| formula | symmetry | functional | result |
|---|---|---|---|
| In2PO2N | Cmc21 | r2SCAN with independent particles and HSE06's gap | IPA optical dielectric constant 6.75; polarization anisotropy of the absorption onset 1.07 eV; theoretical maximum solar cell efficiency for a film 500 nm thick 22.0 %; absorption coefficient at 589 nm 3.76 per μm |
| SnSeS | P2₁/m, no. 11 | r²SCAN | crystal density 4.84 g/cm³; E_compound − E_competing phases 5 meV per atom; energy of cohesion 3.37 eV atom⁻¹ |